Relaxed structures from a DFT study of HfCp2Cl2 adsorbed on amorphous SiO2 with 4.1 Si-CH3 per nm²

They can include metastable forms and reference structures, such as a clean host or a free molecule. Learned potentials proposed many of the starting structures, and made any amorphous part.

A slab (C16Cl2H34HfO54Si29), relaxed in r2SCAN+rVV10 with the first 34 atoms held:
136
Lattice="12.0481 0 0 -0.1842 12.0409 0 0 0 32" pbc="T T F"
H 6.495 8.504 5
H 1.397 2.37 5.221
H 5.891 4.253 5.189
H 11.44 11.547 5.236
O 0.269 11.591 5.618
O 0.771 2.226 5.933
O 8.161 3.645 6.092
H 10.633 4.226 6.212
Si 6.606 3.958 6.436
Si 6.571 8.685 6.449
Si 0.771 0.764 6.654
O 7.192 10.182 6.744
H 2.94 4.14 6.884
Si 9.444 3.98 7.027
O 5.941 2.668 7.147
O 7.549 7.546 7.092
O 5.076 8.57 7.086
O 2.237 0.405 7.21
O 6.488 5.182 7.481
O 9.145 0.083 7.704
O 11.695 0.874 7.784
O 9.067 5.368 7.81
O 3.884 10.753 7.875
O 9.703 2.679 7.951
Si 7.654 6.183 7.968
Si 7.948 10.878 8
Si 3.326 0.06 8.346
Si 10.2 1.178 8.301
Si 4.285 9.267 8.312
O 8.806 9.659 8.647
O 2.967 8.441 8.835
O 6.863 11.426 9.101
O 5.329 9.28 9.562
O 2.308 11.819 9.685
Si 2.994 4.305 8.335
O 2.984 5.899 8.477
O 4.468 1.165 8.659
Si 5.355 2.519 8.666
O 4.363 3.745 8.984
O 1.775 3.632 9.171
O 7.335 6.452 9.53
Si 2.848 7.03 9.592
O 6.512 2.625 9.812
O 10.332 1.086 9.902
Si 9.225 9.486 10.204
O 1.421 6.819 10.34
O 10.704 10.047 10.444
O 11.707 3.269 10.588
O 4.149 7.024 10.577
Si 1.277 3.342 10.688
O 9.045 7.975 10.716
Si 7.104 11.454 10.71
O 9.014 3.141 10.821
Si 10.436 2.332 10.938
Si 4.984 8.391 10.91
Si 7.567 2.409 11.028
Si 7.709 7.086 10.967
Si 2.022 0.325 11.127
O 7.915 0.84 11.067
O 8.206 10.359 11.091
O 1.976 1.958 11.213
O 0.336 11.863 11.356
O 6.424 7.956 11.512
O 1.654 4.598 11.683
O 5.881 11.208 11.736
Si 1.172 6.159 11.808
O 3.965 9.242 11.837
Si 11.453 10.618 11.755
O 8.07 5.999 12.083
O 0.338 9.373 12.202
O 2.792 11.667 12.244
O 10.727 1.772 12.412
O 7.046 2.73 12.535
O 11.726 6.213 12.451
O 1.96 7.208 12.794
Si 3.387 10.309 12.91
O 10.411 11.201 12.869
H 10.392 4.315 13.194
H 8.905 3.46 13.306
Si 1.167 8.552 13.322
Si 6.006 11.184 13.398
Si 10.306 0.659 13.515
Si 8.572 5.855 13.639
H 7.1 9.065 13.7
H 8.319 10.327 13.685
O 8.742 0.973 13.846
C 9.469 4.248 13.77
O 6.192 0.672 13.901
Si 7.333 1.813 13.895
O 2.28 9.582 13.861
O 4.568 10.653 13.932
Si 11.331 6.652 14.014
O 9.741 6.965 14.01
C 7.321 10.08 14.034
O 0.076 8.046 14.398
H 6.294 5.47 14.473
H 6.76 7.162 14.63
C 7.116 6.135 14.741
H 0.337 0.721 14.811
H 9.722 3.966 14.791
H -0.053 4.395 14.852
C 11.321 0.825 15.036
H 7.303 10.111 15.126
C -0.084 5.413 15.236
H 11.17 1.795 15.514
C 7.08 2.748 15.454
H 6.074 3.175 15.451
H 0.933 5.701 15.511
H 4.485 0.72 15.61
H 4.15 8.991 15.625
H 7.787 3.544 15.662
H 2.263 11.037 15.739
H 11.056 0.051 15.759
H 7.357 5.98 15.794
H 11.369 5.415 16.152
H 7.123 2.017 16.266
C 3.822 0.588 16.451
C 2.572 11.711 16.523
C 4.137 8.84 16.692
H 6.293 8.614 17.195
H 1.968 8.936 17.179
Cl 6.486 11.512 17.399
C 5.265 8.629 17.522
C 2.986 8.82 17.519
C 3.91 1.256 17.699
C 1.998 11.806 17.821
H 4.656 1.985 17.976
Hf 4.273 10.872 18.122
H 1.16 11.236 18.192
C 2.884 0.764 18.532
C 4.822 8.522 18.852
C 3.408 8.646 18.854
H 2.708 1.048 19.556
H 5.444 8.414 19.726
H 2.774 8.625 19.727
Cl 4.58 11.255 20.467
